Computed values

Task: estimate the PBEsol+DMFT result for Co3Si2Ge (P-3m1, #164).
Answer: largest long-lived d-shell local moment in the paramagnetic state 0.287 μB, instantaneous d-shell moment (maximum over sites) 1.334 μB and quasiparticle mass enhancement factor m*/m_b 1.476

Q: What does r2SCAN meta-GGA give for Co substituting for Mn in VMoMn4 (F-43m) (1 in 16)?
A: The DOS near E_F (about ±0.4 eV) is 1.294 states/eV per atom.

Q: What does HSEsol give for the V-W-Ru compound V3WRu2 (Cmmm, #65)?
A: The computed band-gap energy is 0.00 eV.

Task: estimate the r2SCAN meta-GGA result for a neutral Cu vacancy (site 2 of 4) in Au3Cu4InSn8 (P3m1) (48-atom cell).
Answer: mean outward NN displacement Δr around the defect -0.103 Å and largest atomic shift in the host crystal 0.416 Å

Task: estimate the HSE06 hybrid DFT result for trititanium aluminide(100) (I4/mmm, #139) (7.9 Å thick) (remark: doubtful: it includes the strain energy of another functional's geometry).
Answer: surface energy σ 1.98 J m⁻²

Task: estimate the HSE12s result for the (010) surface of CrRh2 (Cmcm) (20.5 Å film) (remark: doubtful: the cells may be in different spin or electronic states, so their differences needn't come from the stated change).
Answer: DOS near E_F (about ±0.2 eV) 0.793 states/eV per atom

Task: estimate the SCAN result for Rb substituting for Na in NaSeAsS (Cc) (1 in 8).
Answer: computed widest gap in the density of states around E_F 1.325 eV and computed energy separation between the highest filled and lowest empty states 1.325 eV

Task: estimate the DFT-LDA result for Sr2Ca3Zn2 (C2/m) (remark: without LO-TO splitting).
Answer: highest Γ-point phonon frequency 178 1/cm

Task: estimate the r2SCAN+SOC result for the (11-20) facet of scandium tin nitride Sc2SnN (P63/mmc, #194) (8.2 Å thick).
Answer: DOS near E_F (about ±0.2 eV) 0.566 states/eV per atom

Q: What does r2SCAN+rVV10+SOC give for the (110) surface of TiNb4Mo5 (P4/mmm) (9.0 Å film)?
A: The work function is 4.60 eV.

Task: estimate the r2SCAN meta-GGA result for the (010) facet of Ru-Pt-Ag compound Ru3Pt2Ag (Cm, #8) (6.8 Å thick).
Answer: surface energy σ 2.28 J m⁻²

Q: What does DFT-LDA give for the (10-10) facet of titanium cobalt germanide TiCoGe (P63mc, #186) (13.7 Å thick)?
A: The DOS near E_F (about ±0.2 eV) is 1.030 states/eV per atom.

Task: estimate the HSE06 hybrid DFT result for the hafnium tin zinc nitride HfSnZnN (Cmcm, #63).
Answer: computed band-gap energy 0.00 eV

Task: estimate the r2SCAN+D4 result for Li2Ba2SbBi(11-20) (P-6m2, #187) (4.9 Å thick).
Answer: IP 2.84 eV

Task: estimate the r2SCAN meta-GGA result for CrRh3 (P63/mmc).
Answer: length of lattice vector a 5.412 Å, length of lattice vector c 4.297 Å, mass density 10.99 g/cc, average nearest-neighbour interatomic distance 2.652 Å and smallest interatomic separation 2.652 Å

Q: What does DFT (PBEsol) give for Ti_Ru in fcc ruthenium monohydride (1/16 substitution)?
A: The DOS near E_F (about ±0.4 eV) is 0.568 states/eV per atom.

Q: What does MACE-MPA-0 (machine-learned potential) give for KYSiS4 (P21)?
A: The mean atomic volume is 25.7 Å^3/atom.

Q: What does r2SCAN meta-GGA give for the (001) surface of Ir4InSe8 (F-43m) (5.3 Å film)?
A: The average nearest-neighbour interatomic distance is 2.448 Å, the vertical distance between the film's topmost and bottommost nuclei is 3.215 Å and the smallest interatomic separation is 2.389 Å.

Task: estimate the HSE06 hybrid DFT result for the silver mercury gallium selenide AgHg2GaSe4 (I-42m, #121).
Answer: m_h* (harmonic average over directions) 0.182 m_0

Q: What does HSE12 give for the (001) surface of Cs2BaI4 (C2/m) (9.3 Å film)?
A: The computed band-gap energy is 4.74 eV.

Task: estimate the DFT (PBEsol) result for monoclinic Pt3Si(110) (4.5 Å thick).
Answer: DOS near E_F (about ±0.2 eV) 0.546 states/eV per atom

Q: What does r2SCAN meta-GGA give for the (101) facet of Sr-Zn compound Sr4Zn (I4/m, #87) (11.2 Å thick)?
A: The DOS near E_F (about ±0.2 eV) is 1.200 states/eV per atom.

Q: What does DFT (PBEsol) give for the (101) facet of Mn-Au-Ag compound MnAu4Ag (P4/mmm, #123) (12.5 Å thick) (remark: not the ground state)?
A: The net magnetization is 0.70 μB/atom.

Q: What does r2SCAN-L give for a sheet of Hf2S3Te (C2/m) (2 layers)?
A: The computed band-gap energy is 0.25 eV.

Task: estimate the PET-OMat-S (machine-learned potential) result for Pt16BiSb (C2/m).
Answer: compression modulus 206 GPa

Q: What does OFR2 give for Sb substituting for Ge in Zr5SnGe2 (Fmmm) (1 in 8)?
A: The DOS near E_F (about ±0.4 eV) is 0.944 states/eV per atom.

Q: What does vdW-DF-cx give for Bi substituting for Zr in Hf3ZrO8 (I-42m) (1 in 5) (remark: doubtful: it includes the strain energy of another functional's geometry)?
A: The ΔE_sub is 8.56 eV.

Task: estimate the DFT (PBEsol) result for the (100) facet of Ir-Co compound Ir5Co4 (I4/mmm, #139) (7.8 Å thick) (remark: not the ground state).
Answer: work function 4.72 eV

Q: What does DFT (PBEsol) give for the (100) facet of Sr-Au-Zn-Sn compound SrAuZn2Sn (I4mm, #107) (8.9 Å thick)?
A: The surface energy σ is 0.88 J m⁻².

Q: What does DFT (PBEsol) give for Ag substituting for Ti in geikielite (MgTiO3) (R-3) (1 in 8)?
A: The total spin moment per cell is 1 μB and the largest on-site spin moment is 0.337 μB.

Q: What does r2SCAN meta-GGA give for Mn_V in α-vanadia (Pmmn, #59) (1/8 substitution)?
A: The length of lattice vector a is 3.564 Å, the b-axis length is 11.37 Å, the length of lattice vector c is 4.407 Å, the average distance from the dopant site to its 5 nearest neighbors is 1.790 Å and the lattice volume change on a per-atom basis is 0.113 %.

Q: What does r2SCAN meta-GGA give for Fe_Zn in wurtzite zinc telluride (1/18 substitution)?
A: The length of lattice vector a is 4.313 Å, the length of lattice vector c is 7.100 Å, the average distance from the dopant site to its 4 nearest neighbors is 2.638 Å and the lattice volume change on a per-atom basis is 0.019 %.